{"compound": "FeO2", "space_group": "Ima2", "method": "r2SCAN meta-GGA", "m*_DOS,e [mₑ]": 3.861, "lightest principal electron mass [mₑ]": 0.791, "effective electron mass mn* in the direction of largest mass [mₑ]": 8.685, "vertical energy gap from the conduction band edge to the next band up [eV]": 0.00, "m*_DOS,h [mₑ]": 2.67, "effective hole mass mh* along the direction of smallest mass [mₑ]": 1.158}
{"compound": "beta-cesium tin triiodide", "method": "r2SCAN+rVV10", "m*_DOS,e [mₑ]": 0.33, "lightest principal electron mass [mₑ]": 0.05, "effective electron mass mn* in the direction of largest mass [mₑ]": 0.95, "vertical energy gap from the conduction band edge to the next band up [eV]": 0.29, "m*_DOS,h [mₑ]": 0.07, "effective hole mass mh* along the direction of smallest mass [mₑ]": 0.06}
{"compound": "HgICl", "space_group": "No. 59", "method": "r2SCAN+D4", "m*_DOS,e [mₑ]": 0.25, "closest approach in energy of the next band to the lowest conduction band in the vicinity of the CBM [eV]": 1.21, "lightest principal electron mass [mₑ]": 0.18, "effective electron mass mn* in the direction of largest mass [mₑ]": 0.32, "vertical energy gap from the conduction band edge to the next band up [eV]": 1.37, "m*_DOS,h [mₑ]": 2.36}
{"compound": "Ba2ThMn2Sb4", "space_group": "No. 12", "method": "r2SCAN meta-GGA", "m*_DOS,e [mₑ]": 0.42, "lightest principal electron mass [mₑ]": 0.19, "effective electron mass mn* in the direction of largest mass [mₑ]": 1.84, "vertical energy gap from the conduction band edge to the next band up [eV]": 0.84, "m*_DOS,h [mₑ]": 1.07, "effective hole mass mh* along the direction of smallest mass [mₑ]": 0.21}
{"compound": "NaCaIBr2", "space_group": "No. 12", "method": "r2SCAN+rVV10", "m*_DOS,e [mₑ]": 0.89, "lightest principal electron mass [mₑ]": 0.53, "effective electron mass mn* in the direction of largest mass [mₑ]": 1.96, "vertical energy gap from the conduction band edge to the next band up [eV]": 0.66, "m*_DOS,h [mₑ]": 18.67, "effective hole mass mh* along the direction of smallest mass [mₑ]": 13.69}
{"compound": "CaNH", "space_group": "R3m", "method": "r2SCAN+rVV10", "m*_DOS,e [mₑ]": 1.17, "lightest principal electron mass [mₑ]": 0.43, "effective electron mass mn* in the direction of largest mass [mₑ]": 0.52, "vertical energy gap from the conduction band edge to the next band up [eV]": 4.59, "m*_DOS,h [mₑ]": 1.32, "effective hole mass mh* along the direction of smallest mass [mₑ]": 0.78}
{"compound": "AcMgSnH", "space_group": "P3m1", "method": "r2SCAN+rVV10", "m*_DOS,e [mₑ]": 0.25, "lightest principal electron mass [mₑ]": 0.20, "effective electron mass mn* in the direction of largest mass [mₑ]": 0.42, "vertical energy gap from the conduction band edge to the next band up [eV]": 2.02, "m*_DOS,h [mₑ]": 0.93, "effective hole mass mh* along the direction of smallest mass [mₑ]": 0.68}
{"compound": "perovskite samarium chromite", "method": "r2SCAN meta-GGA", "m*_DOS,e [mₑ]": 3.95, "lightest principal electron mass [mₑ]": 1.14, "effective electron mass mn* in the direction of largest mass [mₑ]": 1.17, "vertical energy gap from the conduction band edge to the next band up [eV]": 0.02, "m*_DOS,h [mₑ]": 7.97, "effective hole mass mh* along the direction of smallest mass [mₑ]": 4.12}